Computed values

compound, case, method, remark, result
clean ruthenium (0001) surface, "isopropoxodimethylaluminium adsorbed on a full inhibitor layer of acetylacetone (enol) (bound by Hacac → C5H7O2* + ½ H2; 2.5 per nm²), cell footprint 1.57 nm², gas pressure set to 10 Pa", transition-state theory on rev-vdW-DF2//r2SCAN+rVV10, not checked against measurements; with estimated vibrations, "log₁₀ of the equilibrium fractional surface coverage of the undissociated molecule at 250 °C, reactions excluded -3.2"
(1̄11) facet of monoclinic HfO₂ bearing 2.3 terminal and 6.9 bridging chlorine atoms per square nanometer, "bis(cyclopentadienyl)ruthenium adsorbed, cell footprint 1.31 nm², gas pressure set to 10 Pa", transition-state theory on rev-vdW-DF2//r2SCAN+rVV10, not checked against measurements; includes the strain of a crowded layer, "log₁₀ of the equilibrium fractional surface coverage of the undissociated molecule at 250 °C, reactions excluded -8.6"
methylated a-SiO₂ (SiOCH model) with 2.8 Si-CH₃ and 1.4 OH per nm², "(dimethylamino)dimethyl(octyl)silane adsorbed, cell footprint 2.90 nm², gas pressure set to 10 Pa", transition-state theory on HSE06-D3(BJ)//r2SCAN+rVV10, not checked against measurements; one patch of a glass that a learned potential made; the slab may have a lower form, "log₁₀ of the equilibrium fractional surface coverage of the undissociated molecule at 250 °C, reactions excluded -6.0"
hydroxylated m-ZrO₂(1̄11) with 4.5 bridging OH/nm², "tetrakis(dimethylamido)zirconium adsorbed on a full inhibitor layer of (dimethylamino)trimethylsilane (bound by SiMe3(NMe2) + H* → SiC3H9* + C2H7N; 3.0 per nm²), cell footprint 1.33 nm², gas pressure set to 10 Pa", transition-state theory on ωB97M-V//r2SCAN+rVV10, not checked against measurements; with estimated vibrations, "log₁₀ of the equilibrium fractional surface coverage of the undissociated molecule at 250 °C, reactions excluded -8.2"
amorphous TiO2 with 4.1 OH per nm², "bis(ethylcyclopentadienyl)ruthenium adsorbed on a full inhibitor layer of ethanol (bound by EtOH + OH* → C2H5O* + H2O; 4.1 per nm²), 1.46 nm² cell, gas at 10 Pa", transition-state theory on r2SCAN+rVV10, not checked against measurements; one patch of a glass that a learned potential made; with estimated vibrations, "log₁₀ of the equilibrium fractional surface coverage of the undissociated molecule at 250 °C, reactions excluded -8.0"
clean TiN(100) surface, "MoO2Cl2 adsorbed on a full inhibitor layer of thiophene (bound by thiophene → C4H3S* + ½ H2; 3.9 per nm²), cell footprint 1.78 nm², gas pressure set to 10 Pa", transition-state theory on optB88-vdW//r2SCAN+rVV10, not checked against measurements; its electronic state is in doubt; with estimated vibrations, "log₁₀ of the equilibrium fractional surface coverage of the undissociated molecule at 400 °C, reactions excluded -3.5"
clean tungsten (110) surface, "MoCl5 adsorbed on a full inhibitor layer of HCOOH (bound by HCOOH → CHO2* + ½ H2; 7.4 per nm²), less one molecule per cell,, cell footprint 1.48 nm², gas pressure set to 10 Pa", transition-state theory on rev-vdW-DF2//r2SCAN+rVV10, not checked against measurements; with estimated vibrations, "log₁₀ of the equilibrium fractional surface coverage of the undissociated molecule at 400 °C, reactions excluded -2.0"
amorphous Si3N4 with 4.3 NH2 and 4.3 NH per nm², "MoO2Cl2 adsorbed on a full inhibitor layer of HCOOH (bound by HCOOH + NH2* → CHO2* + NH3; 4.3 per nm²), 1.16 nm² cell, gas at 10 Pa", transition-state theory on rev-vdW-DF2//r2SCAN+rVV10, not checked against measurements; one patch of a glass that a learned potential made; the slab has a lower form; with estimated vibrations, "log₁₀ of the equilibrium fractional surface coverage of the undissociated molecule at 400 °C, reactions excluded -8.6"
a-Al₂O₃ with a surface OH coverage of 7.2 per nm², "MoO2Br2 adsorbed on a full inhibitor layer of aniline (bound by aniline + OH* → C6H6N* + H2O; 4.5 per nm²), less one molecule per cell,, cell footprint 1.11 nm², gas pressure set to 10 Pa", transition-state theory on optB88-vdW//r2SCAN+rVV10, not checked against measurements; one patch of a glass that a learned potential made; the slab has a lower form; with estimated vibrations, "log₁₀ of the equilibrium fractional surface coverage of the undissociated molecule at 400 °C, reactions excluded -8.3"
"Si0.5Ge0.5(100)-(2×1), with one H on each dimer atom", "BCl3 adsorbed, 1.22 nm² cell, gas at 10 Pa", transition-state theory on HSE06-D3(BJ)//r2SCAN+rVV10, not checked against measurements; one random arrangement of the alloy, "log₁₀ of the equilibrium fractional surface coverage of the undissociated molecule at 250 °C, reactions excluded -8.3"
bare Mo(110), "bis(ethylcyclopentadienyl)ruthenium adsorbed on a full inhibitor layer of pyridine (bound by pyridine → C5H4N* + ½ H2; 4.6 per nm²), less one molecule per cell,, 1.54 nm² cell, gas at 10 Pa", transition-state theory on rev-vdW-DF2//r2SCAN+rVV10, not checked against measurements; with estimated vibrations, "log₁₀ of the equilibrium fractional surface coverage of the undissociated molecule at 250 °C, reactions excluded -7.5"
a-Ta₂O₅ with a surface OH coverage of 4.7 per nm², "bis(ethylcyclopentadienyl)ruthenium adsorbed on a full inhibitor layer of acetic acid (bound by AcOH + OH* → C2H3O2* + H2O; 3.9 per nm²), cell footprint 1.27 nm², gas pressure set to 10 Pa", transition-state theory on optB88-vdW//r2SCAN+rVV10, not checked against measurements; one patch of a glass that a learned potential made; the slab has a lower form; with estimated vibrations, "log₁₀ of the equilibrium fractional surface coverage of the undissociated molecule at 250 °C, reactions excluded -4.7"